{"formula": "cubic perovskite BaNbO₃", "xc": "r2SCAN meta-GGA", "formation enthalpy [eV per atom]": -3.12}
{"formula": "cubic perovskite BaO₃Ti", "xc": "DFT (PBEsol)", "formation enthalpy [eV per atom]": -3.18, "measured": "BaO3Ti (P4mm): formation enthalpy -1659.8 kJ/mol, or -3.4405 eV/atom (298 K)"}
{"formula": "CrGe₂Si₂W", "sg": "Amm2", "xc": "DFT (PBEsol)", "remark": "doubtful", "near-Fermi-level density of states (DOS, window half-width ≈ 0.2 eV) [states/eV per atom]": 0.183}
{"formula": "WMoSe₄ (tungsten molybdenum selenide)", "sg": "P6̄m2", "xc": "PBE+D3(BJ)", "static dielectric constant κ": 14.0}